hexagonal LuMn₃B₂ (space group P6/mmm) / r2SCAN meta-GGA / net magnetic moment μ: 1.11 μB/atom
rhombohedral Ca₂P₂Se₆ (space group R-3) / r2SCAN+rVV10 / shear modulus: 14 GPa / Young's modulus of elasticity: 36 GPa
Ba3La4O9 (space group R3) / r2SCAN, for one domain at 0 K / absolute value of the piezoelectric charge constant d33 along the c axis: 8.0 pC/N
tetragonal Y₅CuS₄ (space group I4/m), temperature: 300, mass of: Cu, mass: 254.0 / Boltzmann equation in the hybrid HSE06, with Cu's mass set to 254 (remark: without scattering by electrons; metallic, and in good metals electrons carry most of the heat; the lattice part leaves out scattering by electrons, so may be too high) / HSE06 Boltzmann-transport mean phonon thermal conductivity at 300 K with mass substitution on one element: 10.10 W/m-K / κL along the highest-κL direction with one element's mass modified (BTE, HSE06, 300 K): 12.46 W/m-K / lattice thermal conductivity along the least conductive direction at 300 K (BTE, HSE06, atomic mass of one element changed): 8.91 W/m-K / κL,max/κL,min at 300 K (HSE06 phonon BTE, mass of one element altered): 1.40 / average isotopically pure lattice thermal conductivity at 300 K (BTE, HSE06, atomic mass of one element changed): 10.47 W/m-K / lattice thermal conductivity along the a axis at 300 K from the Boltzmann transport equation using HSE06, with the mass of one element altered: 8.91 W/m-K
BaSn2Bi (space group Cm) / r2SCAN+rVV10 / E_form: -0.55 eV per atom
CrVO4-type indium orthovanadate / DD-r2SCANH with spin-orbit coupling / Eg^dir − Eg (DD-r2SCANH): 0.00 eV
MgHg3S4 (space group I-42m) / r2SCAN meta-GGA / net magnetic moment μ: 0.00 μB/atom
orthorhombic ordered Mg₀.₅Zn₀.₅S (space group Pna2₁) / Slack's formula on r2SCAN's elastic constants / lattice thermal conductivity at 300 K from the Slack model: 1.9 W/m-K
orthorhombic Cu₂GeTeS₂ (space group Imm2), (011) surface / r2SCAN meta-GGA / E_surf: 0.36 J m-2
cuprite red copper oxide / Boltzmann equation in r2SCAN+rVV10 / fraction of the phonon thermal conductivity carried by interband tunneling at 300 K (r2SCAN BTE): 6.95 % / ratio of maximum to minimum directional lattice thermal conductivity at 300 K from the Boltzmann transport equation with the r2SCAN functional: 1.00 / lattice thermal conductivity along the least conductive direction at 300 K (BTE, r2SCAN): 3.48 W/m-K / ⟨Γ/ω⟩ (phonon BTE, r2SCAN, 300 K): 4.10 % / r²SCAN+rVV10 κl,avg at T = 300 K: 3.48 W/m-K; vs lab value: thermal conductivity 5.58 W/(m K) (cuprite, 299 K)
orthorhombic Li₄Pt₃Zn₂ (space group Cccm), (110) surface / r2SCAN+rVV10 / E_surf: 1.14 J m-2
orthorhombic LiY₆Ni₂ (space group Immm), (011) surface, without spin polarization / DFT (PBEsol) / E_surf: 1.06 J m-2
tetragonal ordered Cd₀.₅Zn₀.₅SnAs₂ (space group I-4) / HSE06 hybrid DFT / calculated bandgap energy: 0.51 eV
Hg5Te4S (space group R3m) / r2SCAN meta-GGA / mean atomic volume: 33.5 Å^3/atom
tetragonal ThSiTe (space group I4/mmm) / r2SCAN, from the optical spectrum / intraband plasma frequency: 3.11 eV
Eu-123 (Ba₂EuCu₃O₇) / r2SCAN meta-GGA / net magnetic moment μ: 0.00 μB/atom
hexagonal Ba₃GaN₃ (space group P6₃/m) / HSE06 hybrid DFT / calculated minimum vertical gap between the valence and conduction bands: 1.32 eV / calculated density: 5.43 g cm⁻³ / signed distance to the hull of all other phases (positive above): 7 meV atom⁻¹
cubic LaPtBr (space group P2₁3) / r2SCAN meta-GGA / E_form: -1.34 eV per atom
LiSiBO4 (space group I-4), (100) surface / r2SCAN+rVV10 / ionisation energy: 7.72 eV
tetragonal ZnMo₈O₁₀ (space group I4₁md) / Boltzmann equation in the hybrid HSE06 / relative weight of the Wigner coherence term in κ_lat at 300 K (BTE with the HSE06 hybrid functional): 3.53 % / HSE06-BTE average phonon linewidth normalized by frequency at 300 K: 0.72 %
orthorhombic YSiH (space group Cmcm) / Boltzmann equation in r2SCAN / fraction of the phonon thermal conductivity carried by interband tunneling at 300 K (r2SCAN BTE): 0.43 % / ⟨Γ/ω⟩ (phonon BTE, r2SCAN, 300 K): 0.69 %
monoclinic Mo₃Sb₂O₁₂ (space group P2₁/c) / HSE06 hybrid DFT / net magnetic moment μ: 0.00 μB/atom
Zr3Hg (space group Pm-3n), (321) surface / r2SCAN meta-GGA / work function: 3.50 eV
pyrochlore indium digermanate / r2SCAN meta-GGA / calculated density: 6.98 g cm⁻³ / signed distance to the hull of all other phases (positive above): -8 meV atom⁻¹ / E_coh: 4.76 eV per atom
Ca2Ti3O8 (space group C2/m) / Boltzmann equation in r2SCAN / fraction of the phonon thermal conductivity carried by interband tunneling at 300 K (r2SCAN BTE): 25.93 % / ratio of maximum to minimum directional lattice thermal conductivity at 300 K from the Boltzmann transport equation with the r2SCAN functional: 1.20 / lattice thermal conductivity along the least conductive direction at 300 K (BTE, r2SCAN): 2.77 W/m-K / ⟨Γ/ω⟩ (phonon BTE, r2SCAN, 300 K): 7.12 % / orientationally averaged κ_lat at 300 K from r2SCAN: 3.06 W/m-K
RhSi (space group Pnma) / r2SCAN meta-GGA / product λ⟨ω²⟩ of EPC constant and mean square phonon frequency in r2SCAN, with any SOC correction: 162 meV² / logarithmic average phonon frequency ω_log in r2SCAN, including any spin-orbit correction: 15.1 meV
Ti₂AlN MAX phase / r2SCAN meta-GGA / E_form: -1.29 eV per atom
monoclinic NaAlTi₃O₈ (space group Cm) / r2SCAN meta-GGA / κph,a (300 K, r2SCAN BTE): 4.74 W/m-K / lattice thermal cond. κ_latt ∥ b (T = 300 K, r2SCAN, Boltzmann eq.): 6.30 W/m-K / c-axis lattice thermal conductivity at 300 K from the Boltzmann transport equation with r2SCAN: 4.75 W/m-K / phonon mean-free-path at a normalised accumulated thermal conductivity of 0.5 at 300 K (Peierls–Boltzmann equation, r²SCAN): 21.0 nm / isotope-pure κph at T = 300 K, averaged over directions (BTE, r2SCAN): 5.27 W/m-K / four-phonon contribution to the total scattering rate of heat-carrying phonons at 300 K (BTE, r2SCAN): 10.8 %
SrBi4Ti4O15 (space group Cmc21), (311) surface / r2SCAN meta-GGA / E_surf: 0.93 J m-2
Ga2Sb2C4N2H16S7 (space group C2/c) / DD-RSH-CAM with spin-orbit coupling / calculated bandgap energy: 4.39 eV
CaZn(CO3)2 (space group R-3) / r2SCAN meta-GGA / E_form: -2.00 eV per atom
chalcopyrite MgSiP2 (space group I-42d) / HSE06 with spin-orbit coupling, on the junction's k-mesh / calculated band gap of the junction material with spin-orbit coupling: 2.00 eV